MACE-MPA-0 (machine-learned potential) run on La4Zn3Bi8 (Fmm2), neutral Zn on the Bi site (site 2 of 3), 30-atom cell, from the pure elements finished: defect formation energy = 1.0 eV
HSEsol run on ordered In0.4Al0.6P (C2), (100) face, 4.4 Å film finished: calculated direct band gap = 1.384 eV
AM05 run on Ag2InGa2Sn3 (C222) (remark: doubtful: it includes the strain energy of another functional's geometry) finished: heat of formation = 0.1 eV atom⁻¹
rMS-RPBEl run on ZrBi (P4/nmm) (remark: doubtful: it includes the strain energy of another functional's geometry) finished: heat of formation = -0.4 eV atom⁻¹
PBEsol+U run on wolframite-type FeVO4 (P2/c), (001) face, 7.1 Å film (remark: not the ground state) finished: maximum local spin moment = 4.185 μ_B
hybrid DFT (HSE06) run on Li3AlGa2O6 (Cm), (010) face, 9.2 Å film finished: average nearest-neighbour interatomic distance = 1.779 Å, slab thickness between the outermost nuclei = 8.235 Å, closest atom–atom distance = 1.690 Å
PET-OMat-S (machine-learned potential) run on CuCoAs (P4/nmm), Bi substituting for As, 1 in 8 finished: substitution energy = 1.5 eV
SevenNet-l3i5 (machine-learned potential) run on Ti2Nb2Ge7Si (C2), neutral Ge on the Nb site (next to 9 Ge and 1 Si), 24-atom cell, from the pure elements finished: defect formation energy = 3.2 eV
DFT (r2SCAN) run on Mg8Bi (I4/mmm), (100) face, 14.6 Å film finished: work function Φ = 3.5 eV
hybrid DFT (HSE06) run on YScO3 (R-3), (10-11) surface, 4.5 Å film finished: electron affinity = 1.1 eV
DFT (r2SCAN) run on CoPdCuSn (P3m1), (11-20) surface, 7.8 Å film finished: average nearest-neighbour interatomic distance = 2.489 Å, slab thickness between the outermost nuclei = 6.589 Å, closest atom–atom distance = 2.430 Å
DFT (PBEsol) run on Ti3Cu2Ga (P4/mmm) finished: average DOS within approximately ±0.2 eV of the Fermi level = 0.995 states/eV per atom, GH = 52.75 GPa, E_VRH = 140.4 GPa, elastic stiffness c11 = 164.3 GPa, elastic stiffness c12 = 115.1 GPa, elastic stiffness c13 = 124.3 GPa
hybrid DFT (HSE06) run on LaPd4Se2 (P4_2/mnm), Ba dopant on a La site, 1 in 4 finished: average DOS within approximately ±0.4 eV of the Fermi level = 0.389 states/eV per atom
HSEsol run on YRuPdSi2 (I-4m2), neutral Y on the Ru site, 25-atom cell finished: average DOS within approximately ±0.4 eV of the Fermi level = 0.269 states/eV per atom
HSE03 run on Ti7C3N4 (R-3m), Zr dopant on a Ti site (site 2 of 4), 14.3% Zr finished: average DOS within approximately ±0.4 eV of the Fermi level = 0.260 states/eV per atom
DFT (PBEsol) run on WCo3Ni4 (I4/mmm), Pd dopant on a Co site (next to 4 Co and 8 Ni), 1 in 12 finished: average DOS within approximately ±0.4 eV of the Fermi level = 1.137 states/eV per atom, spin polarisation near the Fermi level = -31.87 %, total spin moment per cell = 15.72 μ_B, maximum local spin moment = 1.723 μ_B
HISS run on IrCo3Te8 (C2/m), nanosheet, 2 layers finished: average DOS within approximately ±0.2 eV of the Fermi level = 0.296 states/eV per atom
DFT (PBEsol) run on Sn2Ge3C (P3m1), (11-20) face, 3.9 Å film finished: ionization potential (IP) = 4.6 eV
r2SCAN+rVV10 run on Sc2Cu3Al (P6_3/mmc), neutral Al on the Sc site, 36-atom cell, from the pure elements (remark: doubtful: it includes the strain energy of another functional's geometry) finished: defect formation energy = 0.3 eV
DFT (PBEsol) run on FeNi2, film, in (001) orientation,, about 9 Å thick, with Co for the outermost Fe finished: work function Φ = 4.9 eV
TM run on HfSn3S3Se5 (P3m1), neutral Se on the Sn site (site 3 of 3), 36-atom cell finished: calculated largest gap near EF = 0.574 eV, calculated E_LUMO − E_HOMO = 0.574 eV
MS-PBEl run on Ir2PtNiAl4 (P4mm) finished: average DOS within approximately ±0.2 eV of the Fermi level = 0.258 states/eV per atom
HSE12 run on InMnI3, (110) film, about 8 Å thick (on the ordered crystal's own axes), with Cl for the outermost I finished: electron affinity = 3.1 eV
optPBE-vdW run on face-centered cubic Au, substitutional Ir impurity, 1 in 27 (remark: doubtful) finished: average DOS within approximately ±0.4 eV of the Fermi level = 0.318 states/eV per atom